First-principles data

At the HSE06 with spin–orbit coupling level, the interface of GaAs0.25Sb0.75 with AlAs, pseudomorphic on In0.75Al0.25P(110) shows a CBO (second layer − the first layer) of 0.0697 eV, a VBO (first layer − the second layer) of 1.37 eV, a calculated Eg(first layer) of 0.465 eV and a calculated Eg(second layer) of 1.90 eV.